Crystal, Space group, Theory, Remark, Result
La3Pd3Al8, Immm, DFT (r2SCAN), -, reflectivity (450 nm) 60 %; reflectivity (550 nm) 58 %; reflectivity (633 nm) 59 %; reflectivity (650 nm) 59 %
KDyGe2O6, C2/c, DFT (r2SCAN), -, electron DOS mass m_de 0.47 m_0; N_c at 300 K 8e+18 per cm³; energy difference between the first and second conduction bands 1.56 eV; m_h 5.1 m_0; hole DOS effective mass 5.1 m_0; N_V (300 K) 2.9e+20 per cm³
SrNiAgGe, P4/nmm, DFT (r2SCAN), -, absorption cross section per unit volume of a small sphere in water from 400 to 700 nm 32 μm²/μm³; absorption cross section per unit volume of a small sphere in water from 700 to 1350 nm 6.8 μm²/μm³
Y6Si2PSe3, C2/m, DFT (r2SCAN), -, number of electrons in occupied 4d states per Y atom 2.0; number of electrons in occupied 3p states per Si atom 3.3; occupied Si 3p band center relative to the Fermi level -1.70 eV; number of electrons in occupied 3p states per P atom 4.0; occupied P 3p band center relative to the Fermi level -3.11 eV; number of electrons in occupied 4p states per Se atom 4.7
La4PTe3, I4/mmm, r2SCAN+rVV10, -, occupied Te 5s band center relative to the Fermi level -12.20 eV; number of electrons in occupied 5p states per Te atom 4.4; occupied Te 5p band center relative to the Fermi level -3.97 eV
NaCuInBr6, C2, r2SCAN+rVV10, -, total magnetic moment per atom 0.00 Bohr magnetons per atom
SrLa5F17, P1, DFT (r2SCAN), -, mean Bader atomic volume of strontium 16.4 Å³; mean Bader atomic volume of lanthanum 17.2 Å³; mean Bader atomic volume of fluorine 13.3 Å³
Na5CmO4, Immm, DFT (r2SCAN), -, M_tot 0.00 μB per formula unit
Sc4MgZr, C2/m, DFT (r2SCAN), -, nearest-neighbour Sc–Sc distance 3.16 angstrom; shortest Sc–Mg distance 3.21 angstrom; shortest Sc–Zr distance 3.22 angstrom
LiAl2(OH)6Cl layered double hydroxide, -, r2SCAN+rVV10, -, band gap pressure coefficient 69.4 meV/GPa; calculated band-gap deformation potential dE_g/d ln V -3.34 eV; bulk modulus 48.2 GPa
LaSc2ZrO, P4/mmm, DFT (r2SCAN), -, hyperbolic spectral bandwidth Δ(ħω) 0.00 eV; average imaginary part of the interband relative permittivity (800–2500 nm) 39
RbEr2Cu3Se5, Cmcm, DFT (r2SCAN), 4f levels left out, calculated E_g 1.44 eV